AgNS2 (#44) | PBE+D3(BJ) | average Fermi velocity 4.162 10⁵ m/s